crystal	case	theory	isotropic part of the ¹⁷O hyperfine tensor [MHz]	A_dip(¹⁷O) (A∥ = A_iso + 2A_dip) [MHz]	oxygen-17 quadrupole coupling constant (QCC) [MHz]	net unpaired spin inside the atomic Voronoi polyhedron [electrons]
m-hafnia	Ta_Hf-Nᵢ complex, charge -3, spin 1/2, about C1 symmetry, nucleus: O with 1 Ta at 2.00 Å and 2 Hf at 2.03 Å, 2.0 Å from the atom with the most spin	PBEsol on HSE06 geometries	-0.17	-3.52	1.94	0.035